Crystal, System, Theory, Remark, Result
non-crystalline In–Ga–Zn oxide with [In]:[Ga]:[Zn] = 2:3:1, "O atom (bonded to 1 In and 2 Ga; 3.08 Å from the defect) at an O vacancy holding one H (charge +1; as H on metal; the missing O was bonded to 1 In and 2 Ga; nearest metals Ga at 1.8 Å, In at 2.2 Å, Ga at 2.5 Å, Ga at 3.4 Å and Ga at 3.8 Å)", LAK on r2SCAN geometries, such values missed their lab check; a learned potential made the glass, ¹⁷O quadrupolar coupling constant C_Q 5.10 MHz
non-crystalline In–Ga–Zn oxide with [In]:[Ga]:[Zn] = 2:1:3, "O atom (bonded to 1 In, 1 Ga and 2 Zn at 1.87 to 2.21 Å), defect-free, quenched sample 4", LAK on r2SCAN geometries, such values missed their lab check; a learned potential made the glass, ¹⁷O quadrupolar coupling constant C_Q -2.30 MHz
non-crystalline In–Ga–Zn oxide with [In]:[Ga]:[Zn] = 5:1:6, "O atom (bonded to 3 In and 1 Zn; 3.71 Å from the defect) at interstitial H (charge -1; as a hydroxyl; nearest metals Zn at 2.4 Å, In at 2.4 Å, Zn at 2.4 Å, In at 2.5 Å and Zn at 2.9 Å)", DFT (r2SCAN), "such values missed their lab check; a learned potential made the glass; the structure isn't a minimum in HSE06; it may ionize in a larger cell; metals trap two of the electrons, and in HSE06 such forms are almost never as stable as charge +1; the sign means little, as η is near 1", ¹⁷O quadrupolar coupling constant C_Q 2.04 MHz; electric-field-gradient (EFG) asymmetry η 0.98
non-crystalline In–Ga–Zn oxide with [In]:[Ga]:[Zn] = 3:2:1, "O atom (bonded to 1 In, 2 Ga and 1 Zn at 1.88 to 2.22 Å), defect-free, quenched sample 4", r2SCAN with semicore states, such values missed their lab check; a learned potential made the glass, ¹⁷O quadrupolar coupling constant C_Q 2.74 MHz